[PBEsol+SOC] intermetallic AgNi [Cmmm]: electronic density of states near the Fermi level (within about 0.4 eV) = 1.165 states/eV per atom, maximum site-projected spin moment = 0.386 Bohr magnetons, largest single-atom μ_orb (magnitude) = 0.049 Bohr magnetons
[PBEsol+SOC] TaNb2WGa2 [P4mm], 1 + 1 superlattice: electronic density of states near the Fermi level (within about 0.4 eV) = 0.693 states/eV per atom
[TASK] indium gallium bismuth arsenide (InGaBiAs) [Pmm2], 3:3 superlattice: electronic density of states near the Fermi level (within about 0.4 eV) = 0.052 states/eV per atom
[SCAN+rVV10] TaMnO₂F₄ [P4/mmm], 2:2 superlattice (remark: not the ground state): electronic density of states near the Fermi level (within about 0.4 eV) = 0.163 states/eV per atom, DOS spin polarization near EF = 53.57 %, maximum site-projected spin moment = 3.379 Bohr magnetons